Simulation summary

compound, symmetry, functional, result
trigonal Hf3Si2N, P-3m1, optPBE-vdW, DOS near E_F (about ±0.2 eV) 0.541 states/eV per atom
tetragonal Fe3CoNi12, P4/mmm, hybrid DFT (HSE06), V/N 11 Å³ per atom
monoclinic Mg2CdSn3O6, Cm, DFT (PBEsol), calculated bandgap energy 1.4 eV
hexagonal Ru7Ir3, P-6m2, DFT (PBEsol), E_f 0.0 eV per atom
rhombohedral Ba3Sn2GeF18, R32, hybrid DFT (HSE06), calculated bandgap energy 7.9 eV
orthorhombic Cd2ZnSSe2, Cmc21, DFT (PBEsol), calculated smallest valence-to-conduction band gap at the same k-point 0.901 eV
cubic CsTaCl6 (cesium hexachlorotantalate(V)), F-43m, hybrid DFT (HSE06), Hill-averaged Poisson ratio 0.354; polycrystalline longitudinal elastic wave velocity v_l 1.459 km s⁻¹; transverse wave speed c_T in a polycrystalline solid 0.694 km s⁻¹; Debye temperature Θ_D from the average sound velocity 69.52 K
Sr2Al2O5, P4/mmm, DFT (PBEsol), median energy of optical transitions 9.796 eV